crystal, space group, functional, permittivity at 633 nm (ε1), permittivity at 633 nm (ε2)
AgY2Zn2, C2/m, DFT (r2SCAN), -9.0, 12
Ba2Rh2In, C2/c, DFT (r2SCAN), 0.99, 19
titanium disilicide, Pnma, DFT (r2SCAN), 6.7, 27
Cu6Ge2La, P4/mmm, DFT (r2SCAN), -7.3, 18
Mg3Pb2Ra, C2/m, DFT (r2SCAN), 4.4, 25
InScY, I4mm, DFT (r2SCAN), 0.06, 17
Sr2Mg5Zn5, Pmmm, DFT (r2SCAN), -16, 20
Sc6IrCu5, Cmmm, DFT (r2SCAN), -3.3, 9.3
La5Ni4, C2/m, DFT (r2SCAN), -7.0, 22
CsCoOsP2, I-4m2, DFT (r2SCAN), 11, 13
Hf6PdCu, I4/mmm, DFT (r2SCAN), -6.8, 26
Al3AuCo2Zr3, P-62m, DFT (r2SCAN), 4.1, 29
LaPd5Si2Y, P4/mmm, DFT (r2SCAN), -2.0, 29
CCaGeY2, P4/mmm, DFT (r2SCAN), 8.0, 14
Au3In2Sn, P21/m, DFT (r2SCAN), -26, 16
Mg2PdAl6, P-3m1, DFT (r2SCAN), -17, 30
Cu3InNi2, P6/mmm, DFT (r2SCAN), -3.6, 14
Ag4Ba, Fmmm, DFT (r2SCAN), -5.9, 13
Au9BaZn3, C2/m, DFT (r2SCAN), -17, 16
Pd5Zn2, C2/c, DFT (r2SCAN), -8.4, 20
Ag3Au2Pd3, Pmmm, DFT (r2SCAN), -6.8, 15
IrMo2V5, I4/mmm, DFT (r2SCAN), -2.4, 33
N2SSc4Zn, P-6m2, DFT (r2SCAN), 2.3, 7.2
Ca3Ir2Sn4, C2/m, DFT (r2SCAN), -0.91, 13